Calculated properties

EAM (force field) predicts that CoPtPdCu (space group F-43m, #216) (remark: without LO-TO splitting) has a highest phonon wavenumber at q = 0 (without LO–TO splitting) of 227 1/cm. vdW-DF3-opt2 predicts that SrRhHgGa<sub>2</sub> (space group P4/mmm, #123) (remark: without LO-TO splitting) has a highest phonon wavenumber at q = 0 (without LO–TO splitting) of 304 1/cm.